Simulation summary

- As segregated at the Σ9 (114)[1-10] symmetric tilt grain boundary in bcc Mo, A = 0.84 nm² per solute: DFT (PBEsol) (remark: the same calculation in r2SCAN missed its lab check) minimum segregation energy over all sites, relative to a substitutional site in bulk Mo (negative if bound) -1.45 eV